the aqueous conversion of [Cu(C7H5O2)(H2O)5]⁺ (octahedral, doublet, ligand bound by 1 carboxyl O) to [Cu(C7H5O2)(H2O)3]⁺ (square pyramidal, doublet, ligand bound by 2 carboxyl O), balanced by liquid water; ligand, in any protonation state: benzoate / r2SCAN-D4/SMD//B3LYP-D4 with no outer waters (remark: not checked against measurements) / ΔG° at 25 °C 3.8 kJ/mol
amorphous indium gallium zinc oxide with an atomic ratio of In:Ga:Zn = 2:1:1, In atom (bonded to 5 O; to 6 O without the defect; 2.58 Å from the defect) at an O vacancy (charge 0; the missing O was bonded to 2 In and 1 Ga; nearest metals Ga at 1.6 Å, In at 1.9 Å, In at 2.6 Å, Zn at 2.7 Å and Zn at 2.9 Å) / r2SCAN (remark: not checked against measurements; a learned potential made the glass; with the core hole its sign may differ) / initial-state In 1s core-level binding energy shift relative to the In average in the defect-free film 0.46 eV / In 1s binding energy shift without final-state effects, relative to the same atom in the absence of the defect 0.34 eV
ferroelectric LiTaO<sub>3</sub> [R3c, #161], N<sub>O</sub> center / r2SCAN / no. of unpaired e⁻ (charge +5) 0.0 / no. of unpaired e⁻ (charge +4) 1 / no. of unpaired e⁻ (charge +2) 1 / no. of unpaired e⁻ (charge -1) 0.0 / N site-projected magnetic moment inside the PAW augmentation sphere, defect charge +4 0.46 μB / N site-projected magnetic moment inside the PAW augmentation sphere, defect charge +2 0.46 μB
Al<sub>2</sub>Y [Fd-3m, #227], N<sub>i</sub> center / r2SCAN / relaxation volume V<sub>rel</sub> calculated with a supercell of 192 lattice sites 9.0 Å³ / distance from the point-defect atom to the closest aluminum atom 1.87 Å / net atomic charge of the N defect atom from Bader analysis -2.26 e
ferroelectric orthorhombic ZrO<sub>2</sub>, Ge<sub>Zr</sub> center / r2SCAN with HSE06 band edges / zero-phonon transition energy for hole capture by the q = -2 defect 3.55 eV / Franck–Condon shift for hole capture at charge -2 1.21 eV / average vibrational quantum for hole capture by a center of charge -2 59 meV / lower bound on the Huang–Rhys factor S for hole capture in charge state -2 20.5 / classical activation barrier to radiationless hole capture at a centre of charge -2 1.13 eV / 300 K emission peak width (FWHM) for capture of a VBM hole by the -2 charge state 0.70 eV
the reaction C2H2* → CHC* + H* on Si-terminated TaSi2(10-12) / harmonic transition-state theory on RPBE//rev-vdW-DF2 / log10 of the rate constant of the forward reaction in s⁻¹ at 200 °C 3.6 / log10 of the rate constant of the forward reaction in s⁻¹ at 300 °C 5.3 / log10 of the rate constant of the forward reaction in s⁻¹ at 400 °C 6.4 / log10(k<sub>rev</sub>/s⁻¹) at 300 °C, per site at unit coverages 4.9 / log10 of the reaction probability per incident gas molecule at 300 °C 0.0
AlN [P6<sub>3</sub>mc, #186], recoiling N atom, hexagonal wurtzite lattice, struck atom bound to 4 aluminum atoms, cell of 192 atoms at 0 K, a single 22.6 eV recoil in the [0.45 -1 0.55 0.56] direction, 32° from heading straight for a bonded atom, initial line of flight missing the aluminum atom 1.6 Å ahead by 1.0 Å / r2SCAN molecular dynamics / distance of the primary knock-on atom (PKA) from its initial position at 293.5 fs 3.73 Å
Al-N cleavage by HF<sub>2</sub>⁻(aq) in a model of AlN in alkali (cluster: [Al(OH)<sub>3</sub>-NH<sub>2</sub>]⁻), 3 added explicit waters, c(etchant) = 1 mol/L, via initial addition of the new group to the metal / PBE0-D3(BJ)/SMD//B3LYP-D4 (remark: this method missed its lab check; continuum solvation is poor at so high a charge; includes the metal's uptake of water; the metal may hold too few waters) / ΔG of the reactant complex vs. separated reactants (25 °C) -38.2 kJ/mol / G(TS1) − G(separated reactants) for Al–F formation at 25 °C -19.3 kJ/mol / ΔG of the intermediate vs. separated reactants (bond intact, new ligand other than H2O on the metal, 25 °C) -69.1 kJ/mol / relative free energy of TS2 at 25 °C (Al-N cleavage, separated reactants taken as zero) -60.1 kJ/mol / Gibbs energy ΔG of the post-reactive complex relative to the reactants at infinite separation (25 °C) -76.9 kJ/mol
amorphous InGaZnO4, O atom (bonded to 3 In and 1 Zn; 3.43 Å from the defect) at interstitial H (charge -1; as H on metal; nearest metals Zn at 1.7 Å, In at 1.8 Å, Zn at 2.8 Å, In at 2.8 Å and Ga at 2.9 Å) / LAK on r2SCAN geometries (remark: such values missed their lab check; a learned potential made the glass; usually not the lowest form at this charge; the sign means little, as η is near 1) / NQCC C_Q for ¹⁷O 2.26 MHz
hexagonal GaN, H<sub>i</sub> center, defect charge +1, conc. 1E20 cm-3, w/o free-carrier scattering, directional avg. / PBEsol (partly with r2SCAN force constants) + T-matrix and Boltzmann transport (remark: the same calculation in r2SCAN missed its lab check on dopants that give free carriers; the defect's scattering is probably a little low; rough, as an atom is too loosely held to be harmonic) / κ<sub>L</sub> (300 K, boundary MFP 20 nm) 15.7 W/(m·K) / κ<sub>L</sub> (300 K, boundary MFP 100 nm) 33.3 W/(m·K) / κ<sub>L</sub> (300 K, boundary MFP 1000 nm) 56.1 W/(m·K)
amorphous In-Ga-Zn oxide (In:Ga:Zn = 2:1:3), O atom (bonded to 1 In, 1 Ga and 1 Zn; to 1 In, 1 Ga and 2 Zn without the defect; 1.76 Å from the defect) at an O vacancy (charge +2; the missing O was bonded to 2 In, 1 Ga and 1 Zn; nearest metals In at 2.2 Å, Ga at 2.3 Å, In at 2.3 Å, Zn at 2.9 Å and Zn at 3.4 Å) / r2SCAN (remark: not checked against measurements; a learned potential made the glass; includes a lasting rearrangement of the glass; without the cell's charged background, about 0.2 eV higher per unit of positive charge; with the core hole its sign may differ) / initial-state O 1s core-level binding energy shift relative to the O average in the defect-free film 0.17 eV / O 1s binding energy shift without final-state effects, relative to the same atom in the absence of the defect 0.06 eV
Sn on In's site with added H near the interface of amorphous HfO2 on amorphous In3GaZn2O8, 1.5 Å into the amorphous In3GaZn2O8 from interface 1 / HSE06 (remark: one site in one model) / net spin moment, q = 0 0.00 μB
clean W(110), reaction SiMe3(OMe) → C4H11OSi* + H* (by C-H scission; SiMe3(OMe) = methoxytrimethylsilane), 1.13 nm² supercell / r2SCAN+rVV10 / d<sub>TS</sub>(C–H) of the bond cleaved in the reaction 1.42 Å / minimum possible magnitude of the transition state's imaginary frequency 982 1/cm / zero-point correction to the TS energy referenced to the separated reactants -0.13 eV
amorphous Ga2O3, O atom (bonded to 3 Ga; 3.16 Å from the defect) at an O vacancy (charge 0; the missing O was bonded to 2 Ga; nearest metals Ga at 1.3 Å, Ga at 1.6 Å, Ga at 3.0 Å, Ga at 3.5 Å and Ga at 3.7 Å) / r2SCAN (remark: such values missed their lab check; a learned potential made the glass; includes a lasting rearrangement of the glass) / NQCC C_Q for ¹⁷O 5.24 MHz / quadrupolar asymmetry parameter η<sub>Q</sub> 0.65
intermediate of the gas-phase oxidative addition Rh(acac) + SiH2Cl2 → Rh(SiH2Cl)(acac)Cl, triplet, with both the old and the new bonds, off the path; acac: acetylacetonate / ωB97X-D3(BJ) / d(Si–Cl) for the bond broken by the reaction 2.09 Å / Mayer bond order of the reaction's scissile Si–Cl bond 1.02 / Rh-Si bond distance (bond that forms during the reaction) 2.29 Å / Mayer bond order (MBO) of the Rh–Si bond created during the reaction 0.73 / Rh-Cl bond distance (bond that forms during the reaction) 2.75 Å / Mayer bond order (MBO) of the Rh–Cl bond created during the reaction 0.24
gaseous CaF⁺, singlet, cation of: calcium monofluoride / ωB97X-D3(BJ) / net atomic charge of calcium in the Hirshfeld scheme 1.39 e / net atomic charge of fluorine in the Hirshfeld scheme -0.39 e
AlOF in amorphous form, reaction AlH* + 2 F* → Al vacancy + AlHF2(g) at a top Al atom (originally bonded to 4 F and 2 O), on a reconstructed surface, cell area 1.39 nm² / r2SCAN+rVV10 (remark: not checked against measurements; one site of one small amorphous model) / energy required for desorption of the etch product 5.20 eV
tetragonal (P42/nmc) HfO2 with Lu on 6.25% of the cation sites and compensating vacancies on 1.56% of the O sites, stress-free, one quasi-random Hf30Lu2O63 cell / HSE06 (remark: not checked against measurements) / short lattice constant of the pseudocubic cell 5.072 Å / intermediate axis length of the pseudocubic unit cell 5.077 Å / longest pseudocubic lattice constant 5.162 Å
a single Cu adatom on two layers of pseudomorphic Ir on Rh(111) / transition-state theory on PBEsol (remark: not checked against measurements; the added element's arrangement is assumed; only a scale, as the barrier is under 3 kT) / Γ<sub>hop</sub> per path in the easiest direction at 400 °C 1.5e+11 s⁻¹
amorphous SiO2 with 4.1 Si-CH3 per nm², etch step (*O)3Si(CH3) + H2O(g) → (*O)3Si(OH) + CH4(g) (H2O replacing CH3), at the Si that starts bonded to O at 1.62, O at 1.64, O at 1.67 and C at 1.85 Å, whose 1.85 Å bond breaks, 1.45 nm² cell / r2SCAN+rVV10 (remark: not checked against measurements; one patch of a glass that a learned potential made; one site of one small amorphous model) / energy change on adsorption of the intact reactant (negative if bound) -0.38 eV
polar orthorhombic (Pca21) ZrO<sub>2</sub> with Ge on 6.25% of the cation sites, on a (111) polar-phase template at +1% epitaxial strain, in its own energetically favored orientation, one Zr<sub>30</sub>Ge<sub>2</sub>O<sub>64</sub> quasirandom configuration / r2SCAN+rVV10 / crystal volume per cation-sublattice site 34.13 Å³ / σ<sub>∥</sub> (mean in-plane stress, tensile positive) 2.3 GPa
CH3CH2CHCH2 adsorbed on Ru(0001) / rev-vdW-DF2 (remark: this method missed its lab check on binding energies) / ΔG<sub>ads</sub> (harmonic approximation, 200 °C, 10 Pa) -0.32 eV / ΔG<sub>ads</sub> (harmonic approximation, 300 °C, 10 Pa) -0.04 eV / ΔG<sub>ads</sub> (harmonic approximation, 400 °C, 10 Pa) 0.23 eV
amorphous indium gallium zinc oxide with an atomic ratio of In:Ga:Zn = 10:1:1, O atom (bonded to 2 In and 1 Ga; 2.78 Å from the defect) at an O vacancy holding two H (charge +2; as one H on metal and a hydroxyl; the missing O was bonded to 3 In; nearest metals In at 1.8 Å, In at 2.3 Å, In at 2.3 Å, In at 3.2 Å and In at 3.6 Å) / HSE06 on r2SCAN geometries (remark: such values missed their lab check; a learned potential made the glass) / NQCC C_Q for ¹⁷O 5.94 MHz
amorphous Al3O3N, reaction Al-O + H2O → Al-OH + H-O of one molecule with one Al-O bond, at one 1.84 Å bond picked as typical, with the attacked Al bonded to 3 O and 1 N, and the leaving O to 3 Al at angles of 112° and 141° to the bond / r2SCAN on r2SCAN+rVV10 geometries (remark: the same calculation in r2SCAN+rVV10 missed its lab check on reaction energies; a learned potential made the glass; other bonds change too; the search is unsure in glasses with a metal; the molecule falls apart with no barrier) / reaction energy ΔE referenced to the isolated molecule and the bare glass, negative if favorable 0.92 eV
Ga–O bond scission in Ga(OH)<sub>2</sub>(H<sub>2</sub>O)–OIn(OH)<sub>2</sub>(H<sub>2</sub>O) (cluster model of In-, Ga-, Zn- or Sn-based oxides like IGZO or ITO) by HCl in water, 1 M pre-complexed etchant, +3 explicit H2O, new metal-ligand bond forms first / ωB97M-V/SMD//B3LYP-D4 (remark: this method missed its lab check; rough, as its top isn't a saddle; the metal has fewer neighbors than in many solids, so may react far more easily than its film; the metal may hold too few waters; ωB97M-V's barriers on metals are below measured ones; forms with a further bridge, which can be much lower, were left out) / contribution of the gas-phase electronic energy to Δ‡G at T = 25 °C 8.1 kJ/mol / continuum solvation contribution to ΔG‡ at 25 °C 29.2 kJ/mol / zero-point energy contribution to the Gibbs free energy of activation at 25 °C -3.4 kJ/mol / thermal enthalpy contribution to the Gibbs free energy of activation at 25 °C -0.8 kJ/mol / −TΔ‡S (25 °C) 0.4 kJ/mol
RhSi [Pnma, #62], randomly placed Si atoms on Rh sites, Rh-site fraction 12%, overall site fraction 6.0/100, no phonons, direction-averaged / LDA + Kubo-Greenwood on PBEsol geometries (remark: not checked against measurements; the host has few or slow carriers, so it may be off severalfold; a cell changed shape, which a film might not allow) / residual resistivity ρ<sub>0</sub> 226 μΩ cm / residual electrical resistivity normalized by defect concentration 38 μΩ cm per % of sites
C-decorated interface (8.2 C/nm²) between two Si-terminated fluorite CoSi<sub>2</sub>(111) crystals, lower layer first, close-packed directions parallel, aligned electrodes / r2SCAN (remark: an idealized interface) / mean net atomic charge of interlayer C (Bader analysis) -1.04 e / minimum C-Si distance 1.93 Å / minimum C-Co distance 1.84 Å
gas-phase reaction Mo(NEt2)6 → Mo(NEt2)5 + NEt2 / PBE0-D3(BJ) (remark: a species has a lower, rearranged form) / interatomic distance from molybdenum to the nitrogen atom of the leaving ligand in the reactant 2.051 Å / total WMBO to the leaving ligand 0.84 / k<sub>rel</sub> (relaxed force constant) of the bond undergoing dissociation 221 N/m / Bader fragment charge of the leaving ligand before dissociation -0.41 e / vertical electronic dissociation energy (unrelaxed fragments) 237 kJ/mol
chlorine substituting for oxygen in amorphous indium gallium oxide with In:Ga = 2:1, site-averaged, Fermi level at the conduction band minimum (n-type limit), ½Cl<sub>2</sub> and ½O<sub>2</sub> references / HSE06 (relaxed in HSE06) (remark: a learned potential made the glass; not checked against measurements; some sites trap no further electrons) / formation energy in charge state +1 2.00 eV
alpha-AlF3 [R-3c], interstitial Mo, in the growth that favours it most, with chemical potentials relative to the elements of 0 eV for Mo / r2SCAN with HSE06 band edges (remark: a lower state may be missing; not checked against measurements) / defect formation energy at the valence band maximum (q = +1) 1.84 eV / defect formation energy at the valence band maximum (q = 0) 9.26 eV / defect formation energy at the valence band maximum (q = -1) 17.94 eV / defect formation energy at the valence band maximum (q = -2) 28.14 eV
reaction Ti(N(CH3)2)3(Cp)* + H* → Ti(N(CH3)2)2(Cp)* + HN(CH3)2* on Al-terminated γ-TiAl(110) / harmonic transition-state theory on RPBE//rev-vdW-DF2 (remark: only an estimate, as no saddle converged) / log10 k<sub>fwd</sub> (s⁻¹ per site, unit coverages) at 200 °C -6.8 / log10 k<sub>fwd</sub> (s⁻¹ per site, unit coverages) at 300 °C -3.5 / log10 k<sub>fwd</sub> (s⁻¹ per site, unit coverages) at 400 °C -1.2 / log10(k<sub>rev</sub>/s⁻¹) at 300 °C, per site at unit coverages -9.8
aqueous complexation reaction [Ru(H<sub>2</sub>O)<sub>6</sub>]3+ + C<sub>7</sub>H<sub>6</sub>N<sub>2</sub> = [Ru(C<sub>7</sub>H<sub>6</sub>N<sub>2</sub>)(H<sub>2</sub>O)<sub>5</sub>]3+ + H<sub>2</sub>O, ligand, in any protonation state: benzimidazole / r2SCAN-D4/SMD//B3LYP-D4 with 12 explicit outer waters (remark: the same calculation in ωB97M-V/SMD missed its lab check; the method's mean absolute error on like measurements is 1.9 log units) / log10 of the stability constant at 25 °C 9.1